In2GeSiO7 (Cm), +1.5% uniaxial strain parallel to [100] by PBEsol → energy relative to the unstrained cell 0.875 meV/atom, uniaxial stress, positive in tension 1.735 GPa
Fe2Co3Ni3 intermetallic (Pmmm), +1.2% uniaxial strain parallel to [100] by PBE → calculated band gap 0.00 eV